Computed values

Ca8LaPt6 (R-3) by r2SCAN+rVV10 => mass density 7.19 g/cm³, formation energy with respect to competing phases 37 meV per atom, E_coh per atom 4.77 eV/atom, DOS at the Fermi level 0.34 per eV per atom
Fe2Sb (P4/nmm) by r2SCAN meta-GGA => mass density 7.92 g/cm³, formation energy with respect to competing phases 42 meV per atom, E_coh per atom 3.92 eV/atom, DOS at the Fermi level 0.40 per eV per atom
NaCu15ZnBe7Si8Te32 (P1) by r2SCANh => mass density 5.49 g/cm³, formation energy with respect to competing phases 34 meV per atom
Ga2SeO6 (P42/mnm) by r2SCAN meta-GGA => mass density 6.03 g/cm³, formation energy with respect to competing phases 60 meV per atom, E_coh per atom 4.17 eV/atom